Calculated properties

## (110) tetragonal AlZn3 surface [P4/mmm], 11.8-Å-thick slab
DFT (PBEsol) results
surface energy: 1.11 J/m²

## Rh2Ir, (001) slab, about 11 Å thick, with nickel in place of the outermost iridium
hybrid DFT (HSE06) results
work function: 4.98 eV